PBEsol on r2SCAN+rVV10 geometries run on parallel-plate capacitor of wurtzite-type Al₀.₆₇Sc₀.₃₃N(0001) with both Pt(111) plates grounded, film 8 cation layers thick, zigzag-chain ordering of the rarer cation, fcc Pt coherently strained to the film, abrupt monodomain model, top electrode's interface-facing metal layer fully substituted by Ru, P pointing away from the bottom interface (remark: not checked against measurements) finished: out-of-plane electric field E_film (negative if opposed to the polarization P) = 0.1 MV/cm
LDA on r2SCAN+rVV10 geometries run on wurtzite-type AlN(0001) capacitor with Ti-terminated TiN(111) electrodes at zero bias, 8 cation planes thick, rock-salt TiN strained to fit the film, abrupt single-domain model, with 1 N added for each outermost cation at its top interface, polarized away from the top interface (remark: not checked against measurements; an electrode reconstructed) finished: out-of-plane electric field E_film (negative if opposed to the polarization P) = -6.7 MV/cm
r2SCAN+rVV10 run on short-circuited Rh(001)/PbZr₀.₅Ti₀.₅O₃(001)/Rh(001) capacitor with a tetragonal P4mm film, N = 17 cation layers, PbO terminating layer, chemically ordered alloy, fcc Rh in-plane strained to the film, one domain (remark: not checked against measurements; the electrode is strained by up to 6.0%; an interface reacted) finished: out-of-plane electric field E_film (negative if opposed to the polarization P) = 0.2 MV/cm
TASK on r2SCAN+rVV10 geometries run on short-circuited Ir/o-Hf₀.₅Zr₀.₅O₂/Ir heterostructure (polar Pca2_1 phase, all layers (111)-oriented), 6 cation planes thick, ordered alloy, fcc Ir strained to fit the film, abrupt single-domain model, polarization counted from cubic fluorite, with 1/2 N added for each outermost cation at its top interface, polarized toward the top interface (remark: not checked against measurements) finished: out-of-plane electric field E_film (negative if opposed to the polarization P) = 1.1 MV/cm
RPBE on r2SCAN+rVV10 geometries run on MFM capacitor at V = 0 (film: Pca21 Hf₀.₅Zr₀.₅O₂ (001), both electrodes: Mo (110)), 8 cation planes thick, ordered alloy, bcc Mo strained to fit the film, single domain, polarization counted from cubic fluorite, with Si in place of all the outermost cations at its top interface, polarized toward the top interface (remark: not checked against measurements; an interface reacted) finished: out-of-plane electric field E_film (negative if opposed to the polarization P) = -2.8 MV/cm
LDA on r2SCAN+rVV10 geometries run on ferroelectric orthorhombic (Pca2_1) Hf₀.₅Zr₀.₅O₂(001) sandwiched between short-circuited Si-terminated CoSi₂(001) electrodes, 8 cation planes thick, ordered alloy, fluorite-type CoSi2 strained to fit the film, abrupt single-domain model, polarization counted from cubic fluorite, with 1/2 H added for each outermost cation at its top interface, polarized toward the top interface (remark: not checked against measurements; the electrode is strained by up to 5.1%) finished: out-of-plane electric field E_film (negative if opposed to the polarization P) = -2.0 MV/cm
TASK on r2SCAN+rVV10 geometries run on parallel-plate capacitor of wurtzite-type Al₀.₆₇Sc₀.₃₃N(0001) with both Mo(110) plates grounded, 8 cation planes thick, ordered alloy with zigzag chains of the rarer cation, bcc Mo strained to fit the film, single domain, with 1/3 F added for each outermost cation at its top interface, polarized toward the top interface (remark: not checked against measurements) finished: out-of-plane electric field E_film (negative if opposed to the polarization P) = 2.3 MV/cm
r2SCAN+rVV10 run on wurtzite-type Al₀.₆₇Sc₀.₃₃N(0001) capacitor with Ti-terminated TiN(111) electrodes at zero bias, 8 cation planes, ordered alloy, zigzag minority-cation chains, rock-salt TiN matched to film, abrupt, single domain, Pt-for-metal swap in the first electrode plane at the top interface, polarized toward the top interface (remark: not checked against measurements; the electrode is strained by up to 5.6%; an electrode reconstructed) finished: out-of-plane electric field E_film (negative if opposed to the polarization P) = 9.3 MV/cm